Simulation summary

## a-InGaZnO4 (low density, 4.75 g/cc), O atom (bonded to 1 Ga and 2 Zn; 2.73 Å from the defect) at an O vacancy (charge 0; the missing O was bonded to 2 In and 1 Ga; nearest metals Ga at 1.4 Å, In at 1.7 Å, In at 2.3 Å, Ga at 3.3 Å and Zn at 3.8 Å)
HSE06 on r²SCAN geometries results
remark: such values missed their lab check; a learned potential made the glass
¹⁷O quadrupole coupling constant (C_Q): 4.64 MHz